Computed values

r2SCAN+rVV10 on r2SCAN geometries run on InAs [F-43m, #216], mode I cleavage on (100), cleaved between atomic layers 1.53 Å apart, one surface In-terminated and the other As-terminated (remark: not checked against measurements) finished: maximum traction under rigid separation (estimated at the r2SCAN peak-traction opening) = 20.0 GPa
r2SCAN+rVV10 on r2SCAN geometries run on LiF [Fm-3m, #225], mode I cleavage on (111), cleaved between atomic layers 1.15 Å apart, one surface Li-terminated and the other F-terminated (remark: not checked against measurements) finished: maximum traction under rigid separation (estimated at the r2SCAN peak-traction opening) = 47.9 GPa
r2SCAN+rVV10 on r2SCAN geometries run on SrO [Fm-3m, #225], mode I cleavage on (111), cleaved between atomic layers 1.49 Å apart, one surface Sr-terminated and the other O-terminated (remark: not checked against measurements) finished: maximum traction under rigid separation (estimated at the r2SCAN peak-traction opening) = 42.7 GPa